Simulation summary

* Ni2LaAlAs2 in #164: HSE formation energy -0.90 eV/atom
* Ni2CoPtSi2 in #99: GGA-PBEsol formation energy -0.58 eV/atom
* SnAgCuY2 in #38: LDA formation energy -0.51 eV/atom
* PtCd2 in Cmcm: PET-OMAD-S (machine-learned potential) formation energy -0.24 eV/atom